DFT results

Within r2SCAN+U, tetragonal NaFeInF6 [P42nm] is found to have a net magnetic moment of 0.00 μB/atom.

Within r²SCAN, tetragonal HfFeGe [P4/nmm] is found to have a net magnetic moment of 0.85 μB/atom.

Within r²SCAN, monoclinic Rb3PbF6 [P21/c] is found to have a net magnetic moment of 0.00 μB/atom.

Within r2SCAN+U, 4H-SrMnO3 [P63/mmc] is found to have a net magnetic moment of 0.00 μB/atom.

Within r2SCAN+rVV10, monoclinic CaAg2PbCl8 [P2/m] is found to have a net magnetic moment of 0.04 μB/atom.

Within r²SCAN, orthorhombic Ba6InSn2 [Immm] is found to have a net magnetic moment of 0.25 μB/atom.

Within r²SCAN, tetragonal Zr3Fe2Rh [P4/mmm] is found to have a net magnetic moment of 0.20 μB/atom.

Ti2PtAu [P4/mmm] was studied in r²SCAN, where its net magnetic moment equals 0.00 μB/atom.

triclinic V6O5F19 [P1] was studied in r2SCAN+U+rVV10, where its net magnetic moment equals 0.00 μB/atom.

Within r²SCAN, V3Ag [Cmmm] is found to have a net magnetic moment of 0.00 μB/atom.

monoclinic CrV2Te6 [C2/m] was studied in r2SCAN+rVV10, where its net magnetic moment equals 0.58 μB/atom.

Within r²SCAN, tetragonal Mn2PdAu9 [P4/mmm] is found to have a net magnetic moment of 0.00 μB/atom.